Simulation summary

Task: estimate the r²SCAN result for an O atom (bonded to 2 In and 1 Zn; 3.13 Å from the defect) at an O vacancy holding one H (charge -1; as H on metal; the missing O was bonded to 2 In and 1 Zn; nearest metals In at 1.6 Å, In at 1.8 Å, Zn at 2.2 Å, Zn at 2.6 Å and In at 3.4 Å) in amorphous InGaZnO4 of low density (5.24 g/cm³) (remark: not checked against measurements; a learned potential made the glass; metals trap two of the electrons, and in HSE06 such forms are almost never as stable as charge +1; without the cell's charged background, about 0.2 eV higher per unit of positive charge; with the core hole its sign may differ).
Answer: initial-state O 1s core-level binding energy shift relative to the O average in the defect-free film -0.30 eV and initial-state contribution to the O 1s binding energy shift, referenced to the same atom with no defect present 0.20 eV